Simulation summary

H–O bond scission of OH* to H* + O* over Ru(0001)
functional: RPBE//rev-vdW-DF2
remark: not checked against measurements
reaction energy (each species adsorbed separately): -0.67 eV

clean molybdenum (110) surface, reaction Hf(MeCp)2Me(OMe) → Hf(MeCp)2Me* + OMe* (Hf(MeCp)2Me(OMe) = methoxo(methyl)bis(methylcyclopentadienyl)hafnium), supercell area of 1.12 nm²
functional: rev-vdW-DF2//r²SCAN+rVV10
remark: not checked against measurements; other bonds change too
reaction energy (from the separated reactants to the adsorbed products, with the surface annealed): -2.61 eV